We ran GGA-PBEsol on Ni2Mn3 (P4/mmm) (remark: doubtful) and found that its formation enthalpy is 0.06 eV per atom.
Measurements on LaBr3 (P63/m) find a formation enthalpy of -218.7 kcal/mol. When LaBr3 (P63/mmc) is calculated with LAK (remark: doubtful: it includes the strain energy of another functional's geometry), the formation enthalpy is -2.30 eV per atom.
We ran WC on ordered CsMgZn3As1.5P1.5 (Fmm2) (Fmm2 configuration, 57% heteroatomic pairs) (remark: doubtful: it includes the strain energy of another functional's geometry) and found that its formation enthalpy is -0.38 eV per atom.
We ran HSE on CrTi8 (I4/mmm) (remark: doubtful: it includes the strain energy of another functional's geometry) and found that its formation enthalpy is 0.28 eV per atom.
When MgCa3Si6 (Pm) is calculated with GGA-PBEsol, the formation enthalpy is -0.12 eV per atom.
When Pt2CoAl4 (P4/mmm) is calculated with MACE-MPA-0 (machine-learned potential), the formation enthalpy is -0.84 eV per atom.
When TiSr3SiO7 (I4mm) is calculated with r²SCAN, the formation enthalpy is -3.21 eV per atom.
We ran r²SCAN on ZnBeTe2 (Pm) (Pm configuration, 50% heteroatomic pairs) and found that its formation enthalpy is -0.49 eV per atom.
When YInS2 (R-3m) is calculated with PET-MAD-S 1.6 (machine-learned potential), the formation enthalpy is -1.66 eV per atom.
When AlTi4GeC2 (P-6m2) is calculated with DFT-LDA (remark: doubtful: it includes the strain energy of another functional's geometry), the formation enthalpy is -0.84 eV per atom.
We ran HSE on CaNiO2 (P4/mmm) and found that its formation enthalpy is -2.08 eV per atom.
When ordered CuAl0.5Ga0.5O2 (P-6m2) is calculated with GGA-PBEsol, the formation enthalpy is -1.74 eV per atom.
When ordered YP0.25Sb0.75 (Cmmm) is calculated with SCAN+rVV10 (remark: doubtful: it includes the strain energy of another functional's geometry), the formation enthalpy is -1.40 eV per atom.
When AgCsF6 (R-3) is calculated with HSE, the formation enthalpy is -1.29 eV per atom.
When ordered Ba0.5Sr0.5LiP (P-3m1) is calculated with MS-PBEl, the formation enthalpy is -1.02 eV per atom.
When TaNb11 (Cmmm) is calculated with PET-OMat-S (machine-learned potential), the formation enthalpy is 0.00 eV per atom.